Simulation summary

At the r2SCAN level, Zn₄P₆ON₁₂ in I4̄3m shows a shear modulus of 91 GPa and a Young's modulus of 232 GPa.